DFT results

At the G0W0@r²SCAN (with r²SCAN's spin-orbit coupling added) level, Ba5SrPb2Ti3SnO18 (#1) shows a minimum vertical band gap from one-shot GW with spin-orbit coupling of 2.35 eV and a computed G0W0+SOC direct–fundamental gap difference of 0.02 eV. At the G0W0@r²SCAN (with r²SCAN's spin-orbit coupling added) level, GaSi2As (#31) shows a minimum vertical band gap from one-shot GW with spin-orbit coupling of 1.56 eV and a computed G0W0+SOC direct–fundamental gap difference of 0.07 eV. At the G0W0@r²SCAN (with r²SCAN's spin-orbit coupling added) level, RhSbSe (#198) shows a minimum vertical band gap from one-shot GW with spin-orbit coupling of 1.58 eV and a computed G0W0+SOC direct–fundamental gap difference of 0.29 eV. According to G0W0@r²SCAN (with r²SCAN's spin-orbit coupling added), Na2Ba3HgPo2Te2 (#166) has a minimum vertical band gap from one-shot GW with spin-orbit coupling of 2.17 eV and a computed G0W0+SOC direct–fundamental gap difference of 0.31 eV. At the G0W0@r²SCAN (with r²SCAN's spin-orbit coupling added) level, alpha-arsenic monosulfide shows a minimum vertical band gap from one-shot GW with spin-orbit coupling of 3.08 eV and a computed G0W0+SOC direct–fundamental gap difference of 0.13 eV. According to G0W0@r²SCAN (with r²SCAN's spin-orbit coupling added), Be3B7N7Te3 (P-3) has a minimum vertical band gap from one-shot GW with spin-orbit coupling of 3.33 eV and a computed G0W0+SOC direct–fundamental gap difference of 0.38 eV. At the G0W0@r²SCAN (with r²SCAN's spin-orbit coupling added) level, Na2Ca2SiTe (#166) shows a minimum vertical band gap from one-shot GW with spin-orbit coupling of 1.73 eV and a computed G0W0+SOC direct–fundamental gap difference of 0.00 eV. According to G0W0@r²SCAN (with r²SCAN's spin-orbit coupling added), cadmium silicon diphosphide (#122) has a minimum vertical band gap from one-shot GW with spin-orbit coupling of 2.12 eV and a computed G0W0+SOC direct–fundamental gap difference of 0.00 eV. According to G0W0@r²SCAN (with r²SCAN's spin-orbit coupling added), Zr3AsN3 (#12) has a minimum vertical band gap from one-shot GW with spin-orbit coupling of 1.26 eV and a computed G0W0+SOC direct–fundamental gap difference of 0.53 eV. At the G0W0@r²SCAN (with r²SCAN's spin-orbit coupling added) level, Li2GaAlO4 (P2/m) shows a minimum vertical band gap from one-shot GW with spin-orbit coupling of 8.19 eV and a computed G0W0+SOC direct–fundamental gap difference of 0.11 eV. According to G0W0@r²SCAN (with r²SCAN's spin-orbit coupling added), La4O4SeS2 (#38) has a minimum vertical band gap from one-shot GW with spin-orbit coupling of 3.68 eV and a computed G0W0+SOC direct–fundamental gap difference of 0.00 eV. At the G0W0@r²SCAN (with r²SCAN's spin-orbit coupling added) level, Ag2Al2TeS3 (#5) shows a minimum vertical band gap from one-shot GW with spin-orbit coupling of 2.92 eV and a computed G0W0+SOC direct–fundamental gap difference of 0.05 eV. At the G0W0@r²SCAN (with r²SCAN's spin-orbit coupling added) level, Y2MgTe4 (#166) shows a minimum vertical band gap from one-shot GW with spin-orbit coupling of 2.84 eV and a computed G0W0+SOC direct–fundamental gap difference of 0.77 eV. According to G0W0@r²SCAN (with r²SCAN's spin-orbit coupling added), SiTeS (#14) has a minimum vertical band gap from one-shot GW with spin-orbit coupling of 3.26 eV and a computed G0W0+SOC direct–fundamental gap difference of 0.00 eV. According to G0W0@r²SCAN (with r²SCAN's spin-orbit coupling added), Ba5In3HfTa3O18 (#12) has a minimum vertical band gap from one-shot GW with spin-orbit coupling of 4.79 eV and a computed G0W0+SOC direct–fundamental gap difference of 0.12 eV. According to G0W0@r²SCAN (with r²SCAN's spin-orbit coupling added), ZnInAsTe (Cc) has a minimum vertical band gap from one-shot GW with spin-orbit coupling of 1.16 eV and a computed G0W0+SOC direct–fundamental gap difference of 0.00 eV. At the G0W0@r²SCAN level, dialuminum trisulfide (#160) shows a minimum vertical band gap from one-shot GW with spin-orbit coupling of 3.92 eV and a computed G0W0+SOC direct–fundamental gap difference of 0.51 eV. At the G0W0@r²SCAN (with r²SCAN's spin-orbit coupling added) level, beta-bismuth sesquioxide shows a minimum vertical band gap from one-shot GW with spin-orbit coupling of 2.77 eV and a computed G0W0+SOC direct–fundamental gap difference of 0.00 eV. According to G0W0@r²SCAN (with r²SCAN's spin-orbit coupling added), GeAs2O7 (#1) has a minimum vertical band gap from one-shot GW with spin-orbit coupling of 5.65 eV and a computed G0W0+SOC direct–fundamental gap difference of 0.10 eV. According to G0W0@r²SCAN (with r²SCAN's spin-orbit coupling added), zircon-type yttrium vanadate has a minimum vertical band gap from one-shot GW with spin-orbit coupling of 5.20 eV and a computed G0W0+SOC direct–fundamental gap difference of 0.00 eV. According to G0W0@r²SCAN (with r²SCAN's spin-orbit coupling added), BiSbO2S (#11) has a minimum vertical band gap from one-shot GW with spin-orbit coupling of 2.51 eV and a computed G0W0+SOC direct–fundamental gap difference of 0.32 eV. At the G0W0@r²SCAN (with r²SCAN's spin-orbit coupling added) level, Zn4GaAlAs2Se4 (#25) shows a minimum vertical band gap from one-shot GW with spin-orbit coupling of 2.32 eV and a computed G0W0+SOC direct–fundamental gap difference of 0.00 eV. According to G0W0@r²SCAN (with r²SCAN's spin-orbit coupling added), Al2Ge5O13 (#2) has a minimum vertical band gap from one-shot GW with spin-orbit coupling of 5.37 eV and a computed G0W0+SOC direct–fundamental gap difference of 0.00 eV. At the G0W0@r²SCAN (with r²SCAN's spin-orbit coupling added) level, Rb2Pd2S3 (Fmmm) shows a minimum vertical band gap from one-shot GW with spin-orbit coupling of 2.39 eV and a computed G0W0+SOC direct–fundamental gap difference of 0.19 eV.